Computed values

Sr2RuNbO6 (P4/mmm), +1.6% equibiaxial strain in (110), other strain components zero
functional: SevenNet-0 (machine-learned potential)
elastic strain energy: 7.147 meV/atom
half-trace of the in-plane stress tensor (compression negative): 5.232 GPa